Task: estimate the PBEsol result for AlBN2 (P3m1).
Answer: lowest zone-centre optic mode frequency (negative when imaginary) 301.7 cm^-1, average electronic part of the relative permittivity 4.936, directionally averaged long-wavelength refractive index 2.222 and birefringence (ne − no) 0.003